Simulation summary

[DFT-r2SCAN] GaCoY4 (space group C2/c, #15): volume = 26 Å³ per atom